{"compound": "RuAl(110) (clean surface)", "system": "surface Ru atom (bonded to 6 Al and 4 Ru, and to O of the adsorbate; 0.1 Å above the adsorbate-free surface's top heavy atom) beside intact adsorbed CO2, at a coverage of 1.00/nm²", "method": "RPBE ΔSCF on r2SCAN+rVV10 geometries", "remark": "its lab check passed, but had no case like this", "Ru 3d5/2 core-level shift with respect to the substrate line [eV]": 0.18}